{"formula": "Mo4S3Se5", "sg": "P3m1", "case": "neutral native sulfur interstitial, 36-atom cell, from the pure elements", "xc": "r2SCAN+D3(BJ)", "E_f [eV]": 1.42}
{"formula": "Sb2SeTe2", "sg": "R3m", "case": "silicon replacing antimony (next to 3 Se and 3 Te), 1 in 14", "xc": "PBE+D3(BJ)", "remark": "doubtful", "total spin magnetic moment of the cell [μB]": 0.429, "largest on-site spin moment [μB]": 0.047}
{"formula": "HfTaTe4", "sg": "P2/m", "xc": "rev-vdW-DF2", "V/N [Å³/atom]": 28.0}
{"formula": "(10-11)-oriented hexagonal lanthanum oxysulphide surface", "case": "12.4 Å film", "xc": "PBEsol+D3(BJ)", "electron affinity (EA) [eV]": 2.03}